formula; symmetry; functional; lowest optical phonon at the zone centre (negative if imaginary) [cm⁻¹]
Sc3Pd2; P4/mbm; PET-MAD-S 1.6 (machine-learned potential); 53.37
RhAsTe; P2_1/c, #14; MACE-MPA-0 (machine-learned potential); 72.45
CsLiTlBi; R3m; PET-MAD-S 1.6 (machine-learned potential); 49.42
CuPd6Fe2; Fmmm, #69; r2SCAN meta-GGA; 106.2
Fe2CoPt2Ni; P4mm; EAM (force field); 66.94
ZnCo6Ti5; Immm, #71; r2SCAN meta-GGA; 131.2
PdRh8; I4/mmm, #139; DFT (PBEsol); 146.7
Zn2Sc; P6/mmm, #191; DFT (PBEsol); 115.5
Co2Mn; Cmcm, #63; r2SCAN meta-GGA; 151.7
Pd2Pt7; P-31m, #162; PET-OMat-S (machine-learned potential); 62.57
VNbLi2Se4; P-6m2, #187; SevenNet-0 (machine-learned potential); 34.18
WCoPt2; I4/mmm; MACE-MPA-0 (machine-learned potential); 83.95
ordered Ga0.6Al0.4As0.4Sb0.6; I-4m2, #119; DFT (PBEsol); 44.35
TaMg2N3; C2/c, #15; SevenNet-0 (machine-learned potential); 98.75
Sr6Sb3O2; I4/mmm, #139; MACE-MPA-0 (machine-learned potential); 42.00
BiSrNa; P-62m, #189; PET-OMAD-S (machine-learned potential); 58.36
Cu2Co; P2/m, #10; MEAM (force field); 104.1
ZrMoO4; I41/amd; DFT (PBEsol); -88.26
Nb3Ta8; C2/m, #12; PET-OMat-S (machine-learned potential); 67.55
ordered W0.4Mo0.6S0.4Se1.6; Cm, #8; PET-MAD-S 1.6+D3(BJ) (machine-learned potential); 49.51
In6NiRh5; P2/m, #10; PET-OMat-S (machine-learned potential); 60.22
Ni4AgS8; F-43m; PET-OMat-S (machine-learned potential); 89.66
Rh3La2Ge; P6_3/mmc, #194; DFT (PBEsol); 45.53
PdPt4Ti5; P4/mmm, #123; DFT (PBEsol); 45.59
BiHf4AsP2; P-6m2, #187; DFT (PBEsol); 76.09
WVAsP; Pmn2_1, #31; DFT (PBEsol); 119.2
ScZrInGa; P4mm; PET-MAD-S 1.6 (machine-learned potential); 94.80
AlZnZr2; Amm2, #38; DFT (PBEsol); 117.5
Pt3Hf2S7Se3; Cm, #8; rVV10; 25.23
GaY2Te; R-3m, #166; PET-OMAD-S (machine-learned potential); 122.5
RbCl3; P-1, #2; DFT (PBEsol); 23.10
InAl3As2Sb2; P3m1; DFT (PBEsol); 30.53